Within GLLB-SC, vacancy-ordered double perovskite Cs2TeCl6 (Fm-3m) (-1.5% uniaxial strain along [110]) (remark: doubtful) is found to have a directional harmonic mean hole mass ⟨1/mh*⟩⁻¹ of 2.260 mₑ.

Sr4Cl5F3 (P-43m) was studied in DFT (r2SCAN) (remark: doubtful), where its directional harmonic mean hole mass ⟨1/mh*⟩⁻¹ equals 1.258 mₑ.

SnSi3O8 (P3m1) (on the lattice of GeSi3O8) was studied in DFT-PBE, where its directional harmonic mean hole mass ⟨1/mh*⟩⁻¹ equals 1.925 mₑ.

Within r²SCAN+rVV10, Hf3ZrSe8 (C2/m) (+2% biaxial strain in the (100) plane, other dimensions held) is found to have a directional harmonic mean hole mass ⟨1/mh*⟩⁻¹ of 0.586 mₑ.

Experiment gives unstrained TiO2 (anatase, I41/amd) a hole mass of 0.8 m_e. TiO2-II (-1% uniaxial strain along [010]) was studied in DFT-PBE, where its directional harmonic mean hole mass ⟨1/mh*⟩⁻¹ equals 2.036 mₑ, its E_strained − E_unstrained equals 0.719 meV atom⁻¹ and its uniaxial stress (+ tensile, − compressive) equals -2.000 GPa.

Within DFT-PBE, InAl2As3 (P3m1) (on the lattice of InAl2P3) is found to have a directional harmonic mean hole mass ⟨1/mh*⟩⁻¹ of 0.222 mₑ.

Within DFT-PBEsol, corundum-type Ga2O3 (+2% uniaxial strain along [0001]) is found to have a directional harmonic mean hole mass ⟨1/mh*⟩⁻¹ of 1.302 mₑ, an E_strained − E_unstrained of 3.273 meV atom⁻¹ and a uniaxial stress (+ tensile, − compressive) of 5.670 GPa.

Within DFT-PBEsol, Zr7P4O8 (P-1) is found to have a directional harmonic mean hole mass ⟨1/mh*⟩⁻¹ of 0.972 mₑ.

Within WC, Cs2TaNbO6 (Pmm2) (remark: doubtful) is found to have a directional harmonic mean hole mass ⟨1/mh*⟩⁻¹ of 1.562 mₑ.

Within DFT-PBE, BaTiO3 (Amm2) (+3% uniaxial strain along [100]) is found to have a directional harmonic mean hole mass ⟨1/mh*⟩⁻¹ of 1.272 mₑ, an E_strained − E_unstrained of 6.268 meV atom⁻¹ and a uniaxial stress (+ tensile, − compressive) of 5.053 GPa.

Na2Be3S4 (P-6m2) (+1.2% biaxial strain in the (0001) plane) was studied in rSCAN (remark: doubtful), where its directional harmonic mean hole mass ⟨1/mh*⟩⁻¹ equals 0.767 mₑ.

Within LDA (VWN), MgZn2Se3 (P3m1) is found to have a directional harmonic mean hole mass ⟨1/mh*⟩⁻¹ of 0.265 mₑ.

Si2GeO6 (C2) (-3% biaxial strain in the (001) plane, other dimensions held) was studied in vdW-DF2 (remark: doubtful), where its directional harmonic mean hole mass ⟨1/mh*⟩⁻¹ equals 4.667 mₑ.

hexagonal La2O2S (P-3m1) (+1.2% biaxial strain in the (10-10) plane) was studied in rSCAN, where its directional harmonic mean hole mass ⟨1/mh*⟩⁻¹ equals 1.325 mₑ.

Within DFT-PBEsol, rhombohedral RbGeI3 (R3m) (remark: doubtful: the gap is so narrow that the bands may be inverted) is found to have a directional harmonic mean hole mass ⟨1/mh*⟩⁻¹ of 0.032 mₑ.

Within rev-vdW-DF2, LiScF4 (R-3m) (remark: doubtful) is found to have a directional harmonic mean hole mass ⟨1/mh*⟩⁻¹ of 2.498 mₑ.

PbAl2ZrO6 (P-3m1) was studied in DFT-PBE, where its directional harmonic mean hole mass ⟨1/mh*⟩⁻¹ equals 1.493 mₑ.

SnZnO2 (P4mm) was studied in mBJ, where its directional harmonic mean hole mass ⟨1/mh*⟩⁻¹ equals 1.196 mₑ.

InAl3N4 (Cm) (-0.5% uniaxial strain along [001]) was studied in DFT-PBEsol (remark: doubtful), where its directional harmonic mean hole mass ⟨1/mh*⟩⁻¹ equals 0.834 mₑ.

WMoTe4 (P-6m2) was studied in rev-vdW-DF2 (remark: doubtful), where its directional harmonic mean hole mass ⟨1/mh*⟩⁻¹ equals 1.283 mₑ.

SnSi5Ge6 (Pmm2) was studied in DFT (LDA) (remark: doubtful: the gap is so narrow that the bands may be inverted), where its directional harmonic mean hole mass ⟨1/mh*⟩⁻¹ equals 0.162 mₑ.

Within DFT-PBEsol, TaNO (C2/m) (-0.8% biaxial strain in the (001) plane) (remark: doubtful) is found to have a directional harmonic mean hole mass ⟨1/mh*⟩⁻¹ of 0.995 mₑ.

Zn2GaAl3O8 (Cm) (-3% uniaxial strain along [001]) was studied in DFT-PBE (remark: doubtful), where its directional harmonic mean hole mass ⟨1/mh*⟩⁻¹ equals 1.507 mₑ.

Within GLLB-SC, In3Al2GaP3As3 (Cm) (-2% uniaxial strain along [001]) is found to have a directional harmonic mean hole mass ⟨1/mh*⟩⁻¹ of 0.280 mₑ.

PbCdTe2 (P3m1) was studied in DFT (LDA) (remark: doubtful), where its directional harmonic mean hole mass ⟨1/mh*⟩⁻¹ equals 0.416 mₑ.

LaY5O9 (Cm) was studied in DFT (LDA) (remark: doubtful), where its directional harmonic mean hole mass ⟨1/mh*⟩⁻¹ equals 3.548 mₑ.

SnGeSe2 (Pmc21) (-0.75% biaxial strain in the (001) plane) was studied in rev-vdW-DF2, where its directional harmonic mean hole mass ⟨1/mh*⟩⁻¹ equals 0.323 mₑ, its E_strained − E_unstrained equals 0.867 meV atom⁻¹ and its direction-averaged in-plane stress σip (positive for tension) equals -0.666 GPa.

KLiNb2O6 (R3m) was studied in DFT (r2SCAN) (remark: doubtful), where its directional harmonic mean hole mass ⟨1/mh*⟩⁻¹ equals 2.110 mₑ.

Within GFN1-xTB (tight binding), HfTi3O8 (Immm) (+2.25% biaxial strain in the (001) plane) is found to have a directional harmonic mean hole mass ⟨1/mh*⟩⁻¹ of 0.816 mₑ, an E_strained − E_unstrained of 10.59 meV atom⁻¹ and a direction-averaged in-plane stress σip (positive for tension) of 7.331 GPa.

Within DFT-PBE, Pb3ZnSSe3 (R3m) is found to have a directional harmonic mean hole mass ⟨1/mh*⟩⁻¹ of 0.587 mₑ, a C11 of 38.97 GPa, a C12 of 19.67 GPa, a C13 of 20.55 GPa and a C33 of 60.04 GPa.

Li5AuCl6 (C2/m) (on the lattice of Li5AgCl6) was studied in DFT (LDA) (remark: doubtful), where its directional harmonic mean hole mass ⟨1/mh*⟩⁻¹ equals 2.407 mₑ.

CaMgGe (F-43m) was studied in WC (remark: doubtful), where its directional harmonic mean hole mass ⟨1/mh*⟩⁻¹ equals 1.080 mₑ.